Measurements on Rb2PbCl6 (Fm-3m) find a formation enthalpy of -1293 kJ/mol (single crystal, 298 K). DFT (r2SCAN) gives rubidium hexachloroplumbate (Fm-3m) a ΔE_f of -1.55 eV per atom.
MACE-MPA-0 (machine-learned potential) predicts that MgCuO2 (P-4m2) has an average volume per atom of 10.8 Å³ per atom.